Computed values

Q: What does PET-OMAD-S (machine-learned potential) give for LaSnPb2 (P4/mmm)?
A: The modulus of rigidity (Hill average) is 11.49 GPa, the E_VRH is 31.93 GPa, the highest Γ-point phonon frequency of the simulation cell is 116.4 1/cm, the enthalpy of mixing ΔH_mix from the Pm-3m end members LaPb3 and LaSn3 is -0.601 meV per atom, the Poisson's ratio (Voigt–Reuss–Hill average) is 0.390 and the longitudinal sound speed in the polycrystalline material is 2.550 km/s.

Task: estimate the GGA-PBEsol result for AlBN2 (R3m, #160) (+1.6% biaxial strain in the (0001) plane).
Answer: modulus of rigidity (Hill average) 125.3 GPa, E_VRH 317.7 GPa, second-order elastic constant C11 363.3 GPa, second-order elastic constant C12 172.6 GPa and second-order elastic constant C13 92.05 GPa

Task: estimate the PET-OMAD-S (machine-learned potential) result for Ni3LiH4 (Pm-3m, #221).
Answer: modulus of rigidity (Hill average) 96.44 GPa, E_VRH 245.1 GPa, highest Γ-point phonon frequency of the simulation cell 1256 1/cm, enthalpy of mixing ΔH_mix from the Fm-3m end members NiH and LiH -22.69 meV per atom, Poisson's ratio (Voigt–Reuss–Hill average) 0.271 and longitudinal sound speed in the polycrystalline material 6.939 km/s

Q: What does PET-OMat-S (machine-learned potential) give for TaMoN2 (P63/mmc)?
A: The modulus of rigidity (Hill average) is 240.8 GPa, the E_VRH is 589.5 GPa, the second-order elastic constant C11 is 628.1 GPa, the second-order elastic constant C12 is 218.1 GPa, the second-order elastic constant C13 is 180.3 GPa and the second-order elastic constant C33 is 803.8 GPa.

Task: estimate the GGA-PBEsol result for delafossite CuAlO2 (R-3m).
Answer: modulus of rigidity (Hill average) 82.58 GPa, E_VRH 215.2 GPa, second-order elastic constant C11 301.6 GPa, second-order elastic constant C12 77.07 GPa, second-order elastic constant C13 94.58 GPa and second-order elastic constant C33 581.0 GPa

Task: estimate the PET-OMAD-S (machine-learned potential) result for ZrCo2Si2 (I4/mmm, #139).
Answer: modulus of rigidity (Hill average) 106.7 GPa, E_VRH 267.8 GPa, second-order elastic constant C11 292.4 GPa, second-order elastic constant C12 127.1 GPa, second-order elastic constant C13 119.3 GPa and second-order elastic constant C33 322.6 GPa

Q: What does GGA-PBEsol give for Nb2FeRuSb2 (P-4m2)?
A: The modulus of rigidity (Hill average) is 77.43 GPa, the E_VRH is 203.8 GPa, the highest Γ-point phonon frequency of the simulation cell is 300.6 1/cm, the enthalpy of mixing ΔH_mix from the F-43m end members NbFeSb and NbRuSb is 15.17 meV per atom, the Poisson's ratio (Voigt–Reuss–Hill average) is 0.316 and the longitudinal sound speed in the polycrystalline material is 5.663 km/s.

Q: What does PET-OMat-S (machine-learned potential) give for Al3CuIr (P3m1, #156)?
A: The modulus of rigidity (Hill average) is 73.71 GPa, the E_VRH is 186.4 GPa, the second-order elastic constant C11 is 225.6 GPa, the second-order elastic constant C12 is 93.37 GPa, the second-order elastic constant C13 is 66.54 GPa and the second-order elastic constant C33 is 284.7 GPa.